Computed values

compound & symmetry & case & method & remark & result \\
\hline
Cu2BaO4 & I41/a & temperature: 300, mass of: Ba, mass: 40.0 & Boltzmann equation in PET-MAD, on a structure that the potential relaxed and DFT didn't, with Ba's mass set to 40 & - & MLIP-BTE ⟨κ_l⟩ at 300 K with one element assigned a different mass 7.46 W/m-K; phonon thermal conductivity κ_ph in the best heat-conducting direction at 300 K with the mass of one atomic species altered (Boltzmann transport, machine learning interatomic potential) 7.57 W/m-K; Boltzmann-transport lattice thermal conductivity κ_l along the poorest-conducting direction at 300 K from a machine-learned force field after mass substitution on one element 7.41 W/m-K; κ_lat anisotropy (max/min) at 300 K from the phonon BTE using an ML potential, with mass substitution on one element 1.02; directionally averaged lattice thermal conductivity of the isotopically pure crystal at 300 K from the Boltzmann transport equation using a machine-learned interatomic potential, with a modified mass for one element 7.50 W/m-K; MLIP-BTE average phonon linewidth normalized by frequency at 300 K with mass substitution on one element 1.85 % \\
Ta2AlGaNa4O10 & Pmc21 & (010)-oriented surface & r²SCAN & - & surface energy 1.15 J/m^2 \\
TiVC2 & P63/mmc & - & r²SCAN & - & bulk modulus B_0 281 GPa \\
Zn4InO5(NO3) & P21 & - & r2SCAN+rVV10 & - & E_form -1.26 eV per atom \\
Os6V2C & P-3m1 & - & r²SCAN & - & volume 12.8 Å³ per atom \\
SbSiTe3 & R-3 & - & HSE06+D3 & - & total magnetic moment per atom 0.00 μB/atom \\
CsAg4InSnAs4Se12 & I-4 & temperature: 300 & Boltzmann equation in r2SCAN+rVV10 & - & mean fractional phonon linewidth at T = 300 K from r²SCAN Boltzmann transport calculations 13.30 % \\
Ni2Be & Pnma & - & r²SCAN & the magnetic order is undecided & total magnetic moment per atom 0.07 μB/atom \\